ZrO2: monoclinic ZrO2 with 1 C and 1 Y added, and 1 Zr removed, in charge state −1, structure ac316b was studied in r2SCAN, where its net change in energy since the start equals -0.47 eV.